DFT results

Formula  Space group  Case  Functional  Calculated lowest direct band-gap energy E_dir [eV]  experiment
cubic AlSb  -  -3% axial strain in the [110] direction  HSE06  2.227  unstrained AlSb (zincblende, F-43m): smallest direct gap 2.3 eV (295 K, critical point E0, electroreflectance)
Ca3NSb  Pm-3m, no. 221  -  RPBE  0.409  -